GAM gives vanadium on the Mg site in layered hexagonal MgMoN$_2$ (1 in 8) a net spin magnetization integrated over the cell of 2.999 Bohr magnetons and a largest on-site spin moment of 2.378 Bohr magnetons.
SevenNet-0 (machine-learned potential) predicts that Te on the S site (Te$_\text{S}$) in AgPS [#62] (1 in 8) has a substitution energy E$_{sub}$ of 0.20 eV.
HSE06 predicts that In3AlAs4 [Pm] has a theoretical max. energy gap near E$_F$ of 0.874 eV and a theoretical ε(lowest unoccupied) − ε(highest occupied) of 0.874 eV.
rVV10 gives an ultrathin sheet of AsSbTe$_3$ [#12] (1 layer) a conduction band minimum below the vacuum level of 4.38 eV.
r²SCAN predicts that a (11$\bar{2}$0)-oriented AsSc$_2$Se surface [#166] (5.7 Å film) has a theoretical bandgap of 0.00 eV.
r2SCAN+rVV10 predicts that Fe substituting for Mn in Zr2VMnGe2 [P-4m2] (1 in 4) (remark: doubtful) has a DOS within ~0.4 eV of E$_F$ of 0.526 states/eV per atom, a spin polarization around the Fermi energy of -1.82 %, a net spin magnetization integrated over the cell of 4.955 Bohr magnetons and a largest on-site spin moment of 3.334 Bohr magnetons.
HSE06 predicts that ordered Ga$_{0.5}$Al$_{1.5}$NAs [#6] has a DOS within ~0.4 eV of E$_F$ of 0.012 states/eV per atom.
LDA predicts that a (0001) film of Pd3Ni (about 9 Å thick) has a net magnetization of 0.44 μ_B/atom.
GGA-PBEsol gives the (010) surface of MgCdTe2 [Cm] (11.4 Å film) a valence band maximum below the vacuum level of 5.55 eV.
r²SCAN gives Cl on the O site (Cl$_\text{O}$) in AlB$_2$LuO$_6$ [#148] (1 in 24) a net spin magnetization integrated over the cell of 1 Bohr magnetons and a largest on-site spin moment of 0.183 Bohr magnetons.
GGA-PBEsol predicts that Al$_3$Cu$_2$NiZr$_3$ [#189] has a cell volume per atom of 16.0 Å³/atom.
LDA predicts that a neutral Br vacancy in Ca2H3Br [P-3m1] (54-atom cell, from the pure elements) (remark: doubtful: it includes the strain energy of another functional's geometry) has an E$_{form}$ of 5.01 eV.
GGA-PBEsol gives Ga on the Pt site (Ga$_\text{Pt}$) (next to 3 Pt and 3 Te) in mitrofanovite Pt$_3$Te$_4$ (1 in 12) a DOS within ~0.4 eV of E$_F$ of 0.371 states/eV per atom.
HSE06 gives an ultrathin sheet of SeTeW a DOS within ~0.4 eV of E$_F$ of 0.175 states/eV per atom.
PET-MAD-S 1.6 (machine-learned potential) predicts that Bi on the Sb site (Bi$_\text{Sb}$) in CuHf$_5$Sb$_3$ [#193] (1 in 12) has a substitution energy E$_{sub}$ of 1.02 eV.
PET-OMat-S (machine-learned potential) gives a (100)-oriented AsTeU surface [#129] (10.2 Å film) a surface energy of 0.86 J/m2.
LAK gives ordered Cs$_{0.5}$K$_{0.5}$O$_4$Br [#166] a m$_e$* of 0.68 m_0.
GGA-PBEsol gives a (11$\bar{2}$0)-oriented NiP$_2$Si surface [#156] (3.4 Å film) a surface energy of 1.04 J/m2.
LDA predicts that a sheet of LiScI4 [C2/m] (1 layer) (remark: doubtful) has a hole conductivity effective mass (directional harmonic mean) of 0.513 m_0.
r²SCAN predicts that a (010)-oriented BeGeN$_2$ surface [#33] (8.9 Å film) has a valence band maximum below the vacuum level of 6.20 eV.
HSE06 predicts that ordered Sn$_{0.5}$Ge$_{0.5}$S$_{0.25}$Se$_{0.75}$ [#8] has a cell volume per atom of 24.8 Å³/atom.
GGA-PBEsol predicts that a neutral Nb-on-Al antisite (next to 8 Al, 1 Nb, 1 Ti and 2 W) in TiNb2WAl12 [Cmm2] (48-atom cell, from the pure elements) has an E$_{form}$ of 0.98 eV.
rMS-RPBEl predicts that a (100)-oriented InRh$_3$ surface [#59] (6.8 Å film) has a DOS within ~0.2 eV of E$_F$ of 1.216 states/eV per atom.
r2SCAN-L predicts that Hf on the Zr site (Hf$_\text{Zr}$) (14-fold site) in Al$_2$SnZr$_5$ [#69] (1 in 20) has a DOS within ~0.4 eV of E$_F$ of 1.176 states/eV per atom.